First-principles data

Formula; System; Theory; Remark; Bader charge of that N [e]
O-site N dopant in a-InGaZnO₄; charge 0, with N bonded to Ga at 1.90 Å, Zn at 1.94 Å, In at 2.19 Å; DFT-r2SCAN; a learned potential made the glass; -1.18
N_O defect in a-In-Ga-Zn-O with a cation ratio of In:Ga:Zn = 1:2:1; charge q = 0, N bound to two Ga atoms at 1.91 and 1.93 Å and one In atom at 2.20 Å; DFT-r2SCAN; a learned potential made the glass; -1.17
N on O's site in amorphous In-Zn oxide (In:Zn = 1:3); charge 0, with N bonded to Zn at 1.93 Å, Zn at 1.95 Å, Zn at 2.00 Å, Zn at 2.02 Å; DFT-r2SCAN; a learned potential made the glass; -1.21
N on O's site in amorphous In-Ga-Zn oxide (In:Ga:Zn = 1:4:1); charge 0, with N bonded to Ga at 1.90 Å, Ga at 1.98 Å, Ga at 2.14 Å; DFT-r2SCAN; a learned potential made the glass; -1.21
N on O's site in amorphous In-Zn oxide (In:Zn = 1:2); charge 0, with N bonded to Zn at 1.89 Å, Zn at 2.06 Å, In at 2.22 Å, In at 2.26 Å; DFT-r2SCAN; a learned potential made the glass; -1.22
N on O's site in amorphous In-Zn oxide (In:Zn = 5:1); charge 0, with N bonded to In at 2.10 Å, In at 2.16 Å, In at 2.18 Å; DFT-r2SCAN; a learned potential made the glass; -1.10
N_O defect in a-In-Ga-Zn-O with a cation ratio of In:Ga:Zn = 1:3:2; charge 0, with N bonded to Ga at 1.85 Å, Zn at 1.91 Å, Zn at 2.14 Å, In at 2.35 Å; DFT-r2SCAN; a learned potential made the glass; -1.24
N on O's site in amorphous In-Ga-Zn oxide (In:Ga:Zn = 2:1:2); charge 0, with N bonded to Ga at 1.87 Å, Ga at 1.89 Å, Zn at 1.95 Å; DFT-r2SCAN; a learned potential made the glass; -1.20
N_O defect in a-In-Ga-Zn-O with a cation ratio of In:Ga:Zn = 2:2:1; net charge 0, bond distances: N-Ga 1.92 Å, N-In 2.10/2.11 Å; DFT-r2SCAN; a learned potential made the glass; -1.13
N on O's site in amorphous In-Ga-Zn oxide (In:Ga:Zn = 1:1:4); charge 0, with N bonded to Ga at 1.88 Å, Zn at 1.94 Å, In at 2.16 Å; DFT-r2SCAN; a learned potential made the glass; -1.16
N_O defect in a-In-Ga-Zn-O with a cation ratio of In:Ga:Zn = 1:1:2; charge 0, with N bonded to Ga at 1.92 Å, Zn at 1.95 Å, Zn at 2.05 Å, In at 2.18 Å; DFT-r2SCAN; a learned potential made the glass; -1.26